First-principles data

| crystal | space group | functional | remark | average distance from the Si site to the atoms in its nearest-neighbour shell [Å] |
|---|---|---|---|---|
| monoclinic Pd2Au3In2Si3 | #10 | PBEsol | - | 2.782 |
| triclinic Sn4Si4Te9S3 | #1 | rVV10 | doubtful: the result may have an error that comes from the set-up or the analysis | 2.386 |
| monoclinic Zr4Si5P3 | #6 | LDA | - | 2.648 |